DFT results

Task: estimate the r2SCAN meta-GGA result for a GaAu3Mg4(1 1 0) slab (space group P4/mmm) (d_slab = 9.3 Å).
Answer: surface energy per unit area 0.83 J m-2

Task: estimate the GGA-PBEsol result for the (100) surface of V5Ru2Fe (space group I4/mmm) (10.3 Å film).
Answer: surface energy per unit area 3.05 J m-2

Q: What does GGA-PBEsol give for the (110) surface of ZnSiSb2 (space group I-42d) (12.8 Å film)?
A: The surface energy per unit area is 0.63 J m-2.

Task: estimate the r2SCAN meta-GGA result for a Ga2Ag3Sr(1 1 0) slab (space group C2/m) (d_slab = 8.2 Å).
Answer: surface energy per unit area 0.91 J m-2

Task: estimate the HSE06 hybrid DFT result for a Cu2NpGe2(1 0 0) slab (space group I4/mmm) (d_slab = 4.0 Å) (remark: doubtful: it includes the strain energy of another functional's geometry).
Answer: surface energy per unit area 1.20 J m-2

Q: What does vdW-DF2 give for a cotunnite-type manganese difluoride(0 0 1) slab (d_slab = 13.7 Å) (remark: not the ground state; doubtful: it includes the strain energy of another functional's geometry)?
A: The surface energy per unit area is 0.38 J m-2.

Q: What does DFT-LDA give for the (100) surface of RuAl2 (space group Fddd) (10.6 Å film) (remark: doubtful: it includes the strain energy of another functional's geometry)?
A: The surface energy per unit area is 2.64 J m-2.

Q: What does r2SCAN meta-GGA give for an In3Pd2Mg2(1 0 0) slab (space group C2/m) (d_slab = 9.1 Å)?
A: The surface energy per unit area is 0.91 J m-2.

Task: estimate the vdW-DF-cx result for the (110) surface of Sr3MgIn2 (space group P4/mmm) (5.7 Å film) (remark: doubtful: it includes the strain energy of another functional's geometry).
Answer: surface energy per unit area 0.76 J m-2

Q: What does TM give for a WTaN(11-20) slab (space group P3m1) (d_slab = 4.6 Å) (remark: doubtful: it includes the strain energy of another functional's geometry)?
A: The surface energy per unit area is 2.79 J m-2.

Task: estimate the HSE06 hybrid DFT result for a SnZnSc(0 1 0) slab (space group Pnma) (d_slab = 8.6 Å) (remark: doubtful: it includes the strain energy of another functional's geometry).
Answer: surface energy per unit area 1.01 J m-2

Task: estimate the SevenNet-l3i5 (machine-learned potential) result for a Ni3Pt2Co2(11-20) slab (space group R3m) (d_slab = 5.2 Å).
Answer: surface energy per unit area 2.03 J m-2

Q: What does PET-OMAD-S (machine-learned potential) give for a ZnRh2(0 0 1) slab (space group I4/mmm) (d_slab = 16.4 Å)?
A: The surface energy per unit area is 2.77 J m-2.

Q: What does PET-OMAD-S (machine-learned potential) give for a Cu5Ru(1 0 0) slab (space group C2/m) (d_slab = 15.4 Å)?
A: The surface energy per unit area is 1.83 J m-2.

Q: What does HISS give for an AlCr2(10-10) slab (space group P-3m1) (d_slab = 14.1 Å) (remark: doubtful: it includes the strain energy of another functional's geometry)?
A: The surface energy per unit area is 3.76 J m-2.

Q: What does r2SCAN meta-GGA give for an AuAgFr2Cl6(1 0 0) slab (space group I4/mmm) (d_slab = 7.2 Å)?
A: The surface energy per unit area is 0.16 J m-2.

Task: estimate the HSE06 hybrid DFT result for a BaSe2S(1 0 0) slab (space group P-421m) (d_slab = 7.1 Å).
Answer: surface energy per unit area 0.29 J m-2

Task: estimate the SOGGA result for an AlIn2As3(1 0 0) slab (space group C2) (d_slab = 12.6 Å) (remark: doubtful: it includes the strain energy of another functional's geometry).
Answer: surface energy per unit area 0.68 J m-2

Q: What does HISS give for an ordered Hf0.5Zr0.5Ga(1 1 0) slab (space group I41md) (d_slab = 4.1 Å) (remark: doubtful: it includes the strain energy of another functional's geometry)?
A: The surface energy per unit area is 1.90 J m-2.

Task: estimate the GGA-PBEsol result for the (10-10) surface of MgHfSn2 (space group R-3m) (4.8 Å film).
Answer: surface energy per unit area 0.88 J m-2

Task: estimate the MACE-MPA-0 (machine-learned potential) result for an Ir2BaAs2(1 0 0) slab (space group I4/mmm) (d_slab = 8.1 Å).
Answer: surface energy per unit area 0.80 J m-2

Task: estimate the r2SCAN+D3(BJ)-ATM result for a CaSr4Ba7(10-10) slab (space group P-3m1) (d_slab = 5.8 Å) (remark: doubtful: it includes the strain energy of another functional's geometry).
Answer: surface energy per unit area 0.45 J m-2

Q: What does r2SCAN meta-GGA give for the (100) surface of Pd2Au6Al (space group C2/m) (7.0 Å film)?
A: The surface energy per unit area is 0.96 J m-2.

Q: What does HSE06 hybrid DFT give for a ZrSc5Sb6(0 1 0) slab (space group C2/m) (d_slab = 18.4 Å) (remark: doubtful: it includes the strain energy of another functional's geometry)?
A: The surface energy per unit area is 1.09 J m-2.

Q: What does HSE06 hybrid DFT give for an AuK2Cs3As2(11-20) slab (space group R-3m) (d_slab = 8.9 Å) (remark: doubtful: it includes the strain energy of another functional's geometry)?
A: The surface energy per unit area is 0.31 J m-2.

Task: estimate the PBEsol+D3(BJ) result for the (11-20) surface of BaZnGe (space group P63/mmc) (8.8 Å film) (remark: doubtful: it includes the strain energy of another functional's geometry).
Answer: surface energy per unit area 1.04 J m-2

Q: What does r2SCAN+SOC give for an Al6IrSi2(10-10) slab (space group P-62m) (d_slab = 5.8 Å)?
A: The surface energy per unit area is 0.93 J m-2.

Q: What does PET-OMat-S (machine-learned potential) give for an ordered PbS0.5Se0.5(0 0 1) slab (space group I41/amd) (d_slab = 9.0 Å)?
A: The surface energy per unit area is 0.22 J m-2.

Q: What does HISS give for a RuHf2Si2(0 1 0) slab (space group C2/m) (d_slab = 6.0 Å) (remark: doubtful: it includes the strain energy of another functional's geometry)?
A: The surface energy per unit area is 2.82 J m-2.

Q: What does r2SCAN meta-GGA give for the (110) surface of TiTaMoIr (space group F-43m) (8.9 Å film)?
A: The surface energy per unit area is 2.91 J m-2.

Q: What does r2SCAN meta-GGA give for an AgIrLa2(11-20) slab (space group R-3m) (d_slab = 12.6 Å)?
A: The surface energy per unit area is 0.95 J m-2.

Q: What does r2SCAN meta-GGA give for an ordered In0.75Al0.25As(11-20) slab (space group P3m1) (d_slab = 8.4 Å)?
A: The surface energy per unit area is 0.52 J m-2.